DFT results

B3 O6 Sc1 in No. 176 by diffusion Monte Carlo on cohesion (with LDA's fixed nodes, against r2SCAN) → DMC correction to the cohesive energy -0.09 eV/atom